| formula | symmetry | system | theory | result |
|---|---|---|---|---|
| orthorhombic BaThS3 | Pnma | start: r²SCAN | GW (G0W0 from r²SCAN) | theoretical band gap 2.77 eV |
| monoclinic PbCdBr4 | P2/c | - | r²SCAN+rVV10 | formation energy -1.02 eV per atom |
| monoclinic V5Si14 | C2 | - | DFT-r2SCAN | total magnetic moment per atom 0.00 μB per atom |
| Rb5NaAl3O3(BO3)3 | P1 | - | DFT-r2SCAN | mean atomic volume 15.8 A^3/atom |